First-principles data

Calculations on VMnP in P4/nmm (+3% biaxial strain in the (110) plane) with PBEsol (remark: doubtful) yield a net magnetic moment of 0.36 μB per atom. With PBEsol, we obtain for manganese aluminum boride MAB phase a net magnetic moment of 0.16 μB per atom. Calculations on tetragonal Cr₂PbGeO₆ in P4mm with rev-vdW-DF2 yield a net magnetic moment of 0.40 μB per atom. With PBE, we obtain for orthorhombic VFeP (vanadium iron phosphide) in Pnma a net magnetic moment of 0.00 μB per atom. Calculations on TiVO4 in P21/c (-0.5% biaxial strain in the (001) plane) with LDA yield a net magnetic moment of 0.17 μB per atom. Calculations on monoclinic NbTi₃O₈ (niobium titanium oxide) in C2/m with PBE yield a net magnetic moment of 0.04 μB per atom. With r2SCAN, we obtain for monoclinic Mn₃Nb₃Li₄Te₂O₁₆ in Cm ([010] axis strained uniaxially by -1.2%) (remark: not the ground state) a net magnetic moment of 0.52 μB per atom. With vdW-DF-cx, we obtain for La2MnAlO6 in P4/mmm (remark: doubtful) a net magnetic moment of 0.35 μB per atom. Calculations on cubic Rb₂CrTlF₆ (rubidium chromium thallium fluoride) in Fm3̄m with PBE yield a net magnetic moment of 0.30 μB per atom. With PBEsol, we obtain for rhombohedral CaCr₄S₈ (calcium chromium sulfide) in R3̄m (FM ordering) a net magnetic moment of 0.77 μB per atom. Calculations on Rb2AgMnF6 in Fm-3m (-1.6% uniaxial strain along [111]) with PBEsol yield a net magnetic moment of 0.40 μB per atom. With r2SCAN, we obtain for rhombohedral CdMnO₂ (cadmium manganese oxide) in R3̄m (under an applied pressure of 15 GPa) a net magnetic moment of 1.25 μB per atom. With revTPSS, we obtain for rhombohedral Li₂MnV₃O₈ (lithium manganese vanadium oxide) in R3m ([0001] axis strained uniaxially by -1.5%) a net magnetic moment of 0.57 μB per atom. Calculations on LiNiP2O7 in C2 (+1.6% biaxial strain in the (100) plane) with HSEsol yield a net magnetic moment of 0.09 μB per atom. With PBE, we obtain for trigonal Ce₂S₂Te in P3̄m1 a net magnetic moment of 0.40 μB per atom. With revPBE, we obtain for cubic Ag₃CdNiSe₄ (silver cadmium nickel selenide) in P4̄3m (FM ordering) a net magnetic moment of 0.13 μB per atom.